Computed values

According to HSE06, an O-vacancy defect near the Hf₀.₅Zr₀.₅O₂(100) (orthorhombic)/Al₂O₃ (amorphous) interface (3-coordinated site (all Al) in amorphous Al₂O₃, 5.1 Å away from interface 2) (remark: one site in one model; a metastable level; a lower structure may be missing; this method missed its lab check; includes rebonding) has a vertical level above valence band of orthorhombic Hf0.5Zr0.5O2 (charge +1 to +2) of 0.99 eV, a relaxation energy after the vertical transition (charge +1 to +2) of 2.43 eV and a mass-weighted displacement ΔQ between the charge states (+2/+1) of 9.7 amu^½ Å.